Simulation summary

When SnTaSbO6 (space group C2) is calculated with vdW-DF-cx (remark: doubtful: it includes the strain energy of another functional's geometry), the formation energy referenced to the C2/c phases of SnSb2O6 and SnTa2O6 is -7.383 meV/atom.